At the HISS level, tetragonal intermetallic Mg5Rh4In(110) (P4/mmm, no. 123) (6.6 Å slab) shows a workfunction of 4.3 eV.

According to HISS, orthorhombic Bi1 Ge1 Y1(001) (Cmcm, no. 63) (8.3 Å slab) has a theoretical band gap of 0.0 eV.